Simulation summary

Task: estimate the r2SCAN result for the (010) surface of CaAgF3 (space group Pnma) (ending in half a plane of AgF over F, from the bulk band edges).
Answer: electron affinity (EA) 4.03 eV

Q: What does HSE06 give for a KB5O7(OH)2·H2O(100) slab (space group P21/c, No. 14) (outermost layer H, subsurface O2H, from the bulk band edges)?
A: The electron affinity (EA) is 0.04 eV.

Q: What does r2SCAN give for an AuKO2(011) slab (space group Pmmm, No. 47) (outermost layer O, subsurface KAu, from the bulk band edges)?
A: The electron affinity (EA) is 3.63 eV.

Task: estimate the r2SCAN result for the (110) surface of Al2CS (space group I-42d) (ending in Al over CS, from the bulk band edges).
Answer: electron affinity (EA) 3.88 eV